Computed values

Within DFT (PBE), Mg2ZnO3 (C2/m) is found to have an average volume per atom of 9.8 A^3/atom.

Within DFT (PBEsol), ordered Hf0.5Zr0.5SiSe (P4mm, No. 99) is found to have an average volume per atom of 17.9 A^3/atom.

Within DFT (PBEsol), the point defect Ga_Si (site 1 of 2) in ordered Hf0.5Zr0.5SiO4 (I-4m2, No. 119) (1 in 6) is found to have a substitution energy of 5.98 eV.

Within DFT (PBE), Al2BiO6Sc (R3, No. 146) is found to have a calculated density of 6.251 g/cm3, an average nearest-neighbor distance of 1.972 angstrom, an a-axis lattice constant of 5.273 angstrom, a lattice parameter c of 13.37 angstrom, a mean bond length at the Bi site for 6-fold coordination of 2.397 angstrom and a mean bond length at the Sc site for 6-fold coordination of 2.174 angstrom.

Within DFT (PBE), the point defect Hf_Ta in TaTiW2 (Pmmm, No. 47) (1 in 8) is found to have a density of states within about 0.4 eV of the Fermi energy of 1.058 states/eV per atom.

the half-Heusler AsLiMg(110) surface (11.0 Å film) was studied in HSE06@PBE, where its E_vac − E_CBM equals 2.90 eV.

Within PBE+D3(BJ), the ordered Hg0.5Zn0.5Se(11-20) surface (P3m1, No. 156) (4.2 Å film) (remark: doubtful: it includes the strain energy of another functional's geometry) is found to have a γ_surf of 0.30 J/m2.

A neutral Si vacancy (next to 3 Si and 1 Sn) in SnSi3 (R3m) (28-atom cell, Si-rich) was studied in r2SCAN meta-GGA, where its defect formation enthalpy ΔHf equals 2.31 eV.

Within HSE06@PBE, a film with its surfaces parallel to the (11-20) planes of ordered Ga0.5Al0.5As (about 8 Å thick ({110} on the underlying cubic axes), with Sb for the outermost As) is found to have a computed lowest direct band-gap energy E_dir of 1.522 eV.

An ultrathin sheet of HO2Sc (Cmc21, No. 36) (1 layer) was studied in HSEsol, where its ionization potential equals 6.27 eV.

Within DFT (PBEsol), the Fe2NiSi(110) surface (F-43m, No. 216) (7.9 Å film) is found to have a work function φ of 4.88 eV.

Within DFT (PBEsol), In3O6Sc (Cm, No. 8) (remark: doubtful) is found to have a directional harmonic mean hole mass ⟨1/mh*⟩⁻¹ of 2.115 m_0.

Within PBE+D4, ordered Mg0.5Zn0.5Te (R3m, No. 160) is found to have a computed electronic band gap of 1.20 eV.

Within SevenNet-0 (machine-learned potential), Sc2In2AlGa3O12 (R3) is found to have a C44 of 59.10 GPa, a maximum zone-centre vibrational frequency of the computational cell of 633.3 cm^-1, a formation energy referenced to the R3 phases of ScInAl2O6 and ScInGa2O6 of 4.250 meV per atom, an isotropic Poisson ratio (VRH) of 0.321, a longitudinal sound velocity vl (polycrystalline) of 6.701 km/s and a transverse acoustic velocity vT in polycrystalline form of 3.444 km/s.

Within HSE06@PBE, the beta-germanium(IV) nitride(0001) surface (P63/m, No. 176) (4.7 Å film) is found to have a computed lowest direct band-gap energy E_dir of 1.286 eV.

C5Ta4Zr (R-3m, No. 166) was studied in PET-OMAD-S (machine-learned potential), where its ΔEf equals -0.77 eV per atom.